[an optimally tuned hybrid (PBE-based, with a spin-orbit correction)] Rb2CuSb [Cmcm, #63]: theoretical excess of the least direct gap over the band gap, by the optimally tuned hybrid = 0.05 eV
[r²SCAN] Mg2In [P-62m, #189]: net magnetic moment = 0.00 μB/atom
[HSEsol] Tl3TaSe4 [P-43m, #215]: theoretical band gap = 3.83 eV
[PBE] Mo5CoB4 [P4/m, #83]: density = 8.84 g/cm³, energy above competing phases = 55 meV/atom, cohesive energy = 6.56 eV/atom, states at Fermi level = 0.62 per eV per atom
[the learned potential PET-MAD, at its own relaxed structure and not DFT's] Sc3Ru2Be4 [P-62m, #189]: volume, as a learned potential alone relaxes it = 14.09 Å³ per atom, formation energy, as a learned potential alone relaxes it = -0.238 eV per atom, energy above rivals, as a learned potential alone relaxes it = 194 meV per atom
[r²SCAN+rVV10] YBr [P4/nmm, #129]: theoretical band gap = 0.32 eV
[HSE06] Tl2PdSe2 [Pbam, #55]: theoretical least direct gap = 0.86 eV
[r²SCAN+rVV10] Cd2Mn3S5 [R3m, #160]: formation energy = -0.96 eV/atom
[r²SCAN] LuAsS [P4/nmm, #129]: density = 7.98 g/cm³, energy above competing phases = -1 meV/atom, cohesive energy = 5.05 eV/atom, states at Fermi level = 0.069 per eV per atom
[r²SCAN] LaI3 [P2_1/m, #11]: density = 4.91 g/cm³, cohesive energy = 3.69 eV/atom; vs experimental value: LaI3 (Cmcm): density 5.61 g/cm³, cohesive energy 3.67 eV per atom (heats of formation)
[r²SCAN] LiCuO2 [P6_3mc, #186]: largest atomic moment = 1.00 μB, magnetisation = 0.00 T, lead of parallel spins over the best other order = -7.6 meV per magnetic atom
[GW (G0W0 from r²SCAN)] CsIF6 [Fm-3m, #225]: theoretical band gap = 8.23 eV
[PBEsol] Fe3Co2Ni9P7 [P-6]: density = 7.53 g/cm³, states at Fermi level = 0.48 per eV per atom
[r²SCAN+rVV10] Be4Si2O7(OH)2·H2O [Imm2, #44]: density = 2.56 g/cm³, cohesive energy = 5.58 eV/atom
[r²SCAN] MnHf3CN3 [Pm-3m, #221]: density = 11.55 g/cm³, energy above competing phases = 9 meV/atom, cohesive energy = 6.99 eV/atom, states at Fermi level = 0.22 per eV per atom
[HSE06] LiBaP7 [P-1, #2]: theoretical band gap = 2.64 eV